Crystal & Space group & Case & Functional & Result & measured \\
\hline
Dy6ReO12 & P21/c, no. 14 & - & DFT-r2SCAN & G 67 GPa; E 175 GPa & - \\
Pd3S2 & R32, no. 155 & spin-orbit: if heavy & phonons alone in r²SCAN, at 300 K & phonon-limited electrical resistivity at room temperature (r2SCAN, including any spin-orbit correction) 33.39 μΩ cm; electron mean free path λ at room temperature (r2SCAN, with any SOC correction) 7.1 nm & - \\
MnBi & P63/mmc, no. 194 & - & DFT-r2SCAN & largest site-resolved magnetic moment 4.22 Bohr magnetons; saturation magnetization 0.96 T; Fermi-level spin polarization magnitude 69 %; energy gain of the FM state over the most stable alternative spin configuration 99 meV per magnetic atom & MnBi (NiAs type, P63/mmc): saturation magnetisation 0.855 T (0 K); MnBi (low-temperature phase (LTP), P63/mmc): ordered moment 3.8 μB (for Mn, low temperature, approximate, neutron scattering) \\
Cu11CoIn4S16 & P-4m2 & compare: mixture & DFT (LDA) & volume in the local-density approximation 17.96 Å³/atom; LDA-calculated formation enthalpy ΔHf at 0 K -0.408 eV per atom; highest LDA on-site magnetic moment 0.00 Bohr magnetons & - \\